DFT results

In$_2$SeBr$_4$ in I4/mmm, #139; HSE06 hybrid DFT (remark: without LO-TO splitting); maximum zone-center phonon frequency (no LO-TO splitting): 165 cm⁻¹
MgHf$_3$N$_4$ in Pm$\bar{3}$m, #221; DFT (PBEsol) (remark: without LO-TO splitting); maximum zone-center phonon frequency (no LO-TO splitting): 543 cm⁻¹
CsK$_2$Br$_3$ in Immm, #71; rev-vdW-DF2 (remark: without LO-TO splitting); maximum zone-center phonon frequency (no LO-TO splitting): 124 cm⁻¹
K2Tl3InBr6 in C2; DFT (PBEsol) (remark: without LO-TO splitting); maximum zone-center phonon frequency (no LO-TO splitting): 123 cm⁻¹
CdBe$_3$S$_3$Se in Pmm2, #25, +3% uniaxial strain along [100]; DFT (PBEsol) (remark: without LO-TO splitting); maximum zone-center phonon frequency (no LO-TO splitting): 596 cm⁻¹
SrMgZrPt2 in I-4m2; r2SCAN meta-GGA (remark: without LO-TO splitting); maximum zone-center phonon frequency (no LO-TO splitting): 296 cm⁻¹
Zr$_6$WPt in I4/mmm, #139, -2.4% uniaxial strain along [110]; r2SCAN meta-GGA (remark: without LO-TO splitting); maximum zone-center phonon frequency (no LO-TO splitting): 202 cm⁻¹
TiAgB in Cmcm; r2SCAN meta-GGA (remark: without LO-TO splitting); maximum zone-center phonon frequency (no LO-TO splitting): 851 cm⁻¹